Simulation summary

According to PBE+D3, Ga4TeSe2S (P3m1) has an electron band mass of 0.11 m_0. At the PBEsol level, AuMn (No. 12) (under biaxial strain of -1% in the (100) plane) shows an atomic volume of 15.4 Å³/atom. According to PBEsol, CoGeNiSi (No. 11) ((010) plane strained biaxially by +2%, remaining dimensions unchanged) has an average nearest-neighbour interatomic distance of 2.305 Å, a smallest first-neighbour distance of nickel of 2.311 Å and a longest Ni–neighbour distance in the first coordination sphere of 2.805 Å. At the PET-OMat-S (machine-learned potential) level, GaB2As3 (Imm2) (-0.5% biaxial strain in the (001) plane) shows an atomic volume of 16.7 Å³/atom. At the MACE-MPA-0 (machine-learned potential) level, Ba2Cu3LaO6 (No. 123) shows a formation enthalpy of -2.01 eV per atom. At the PBE level, GaNd3NiSe7 (No. 173) (remark: 4f levels left out) shows a computed E_CBM − E_VBM over the mesh k-points only (may exceed the true E_g, taken as 0 if below 0.1 eV) of 0.65 eV. At the MACE-MPA-0+D3(BJ) (machine-learned potential) level, Ba2O9SrTi3 (No. 65) shows a wavenumber of the lowest-lying optical phonon at the Brillouin zone centre (negative if imaginary) of -162.8 1/cm. At the optB88-vdW level, ClPSr (No. 107) shows an atomic volume of 29.4 Å³/atom. According to PET-MAD-S 1.6 (machine-learned potential), HgSe2 (No. 205) has an atomic volume of 26.1 Å³/atom. At the MACE-MPA-0 (machine-learned potential) level, Ca3HfO9Zr2 (No. 164) shows an atomic volume of 14.4 Å³/atom. At the PBEsol level, Ca3MnO4 (P4/mmm) (remark: not the ground state) shows an atomic volume of 12.8 Å³/atom. At the GFN1-xTB (tight binding) level, Ge7SiSn4 (No. 156) (+1.5% shear, axes [0001] and [11-20]) shows an E_strain of 0.331 meV/atom and a shearing stress (τ) of 0.266 GPa. At the PBE level, KLaMn2O6 (No. 123) (moments aligned ferromagnetically) shows a magnetic moment of 0.60 μB/atom. At the rVV10 level, MoSe2Te6W3 (No. 6) shows a density of states within about 0.4 eV of the Fermi energy of 0.293 states/eV per atom. At the PBE level, a sheet of MgO shows a formation enthalpy of -2.33 eV per atom. Experimentally, Mn4N (Pm-3m) has a saturation moment per atom of 0.192 μB (0 K). According to PBE, Mn4N (No. 221) (remark: doubtful) has a magnetic moment of 0.32 μB/atom. Experiment gives Al2O3 (R-3c) a C33 of 502 GPa (sapphire, single crystal) and a C44 of 146.1 GPa (sapphire, single crystal, 298 K, pulse-echo and cw resonance). At the PBE level, alpha-Al2O3 shows an elastic stiffness constant C33 of 452.6 GPa and an elastic stiffness constant C44 of 130.7 GPa. At the LDA level, Ni (I4/mmm) (remark: doubtful: the cell is unstable against strain in DFT) shows an elastic stiffness constant C11 of 204.5 GPa, an elastic stiffness constant C12 of 296.9 GPa, an elastic stiffness constant C13 of 212.1 GPa, an elastic stiffness constant C33 of 353.3 GPa and an elastic stiffness constant C44 of 157.1 GPa. At the PBEsol level, InGa2AlP4 (Cm) shows an a of 14.58 Å, a b of 3.915 Å, a c-axis lattice parameter of 6.777 Å, a ρ of 3.924 g cm⁻³, an average nearest-neighbour interatomic distance of 2.378 Å and a β (conventional cell) of 117.6 °. At the MACE-MPA-0 (machine-learned potential) level, BiLiReSb (No. 139) shows an atomic volume of 22.3 Å³/atom. According to PBEsol, InLi2Pb (No. 225) (remark: doubtful) has a density of states within about 0.2 eV of the Fermi energy of 0.369 states/eV per atom and a mean magnitude of the group velocity on the Fermi surface of 10.88 10⁵ m/s. According to PBEsol, Si5Sn7 (No. 156) ((0001) plane strained biaxially by -3%, remaining dimensions unchanged) has a computed band-gap energy of 0.00 eV. According to PBE, AuCo3La2Si4 (No. 115) (remark: doubtful: it includes the strain energy of another functional's geometry) has a formation enthalpy of -0.64 eV per atom. According to PBE, In2Ga5P7 (R3m) (-1.5% biaxial strain in the (0001) plane) has an a of 3.923 Å, a c-axis lattice parameter of 69.00 Å, a ρ of 4.308 g cm⁻³, an average nearest-neighbour interatomic distance of 2.396 Å, a smallest first-neighbour distance of gallium of 2.369 Å and a longest Ga–neighbour distance in the first coordination sphere of 2.397 Å.